DFT results

| crystal | space group | method | result |
|---|---|---|---|
| MnSrN2 | P-1 | r²SCAN | volume per atom 16.3 A^3/atom |
| (100) dinickel orthosilicate surface | Fd-3m | r2SCAN+U | surface energy per unit area 1.62 J/m^2 |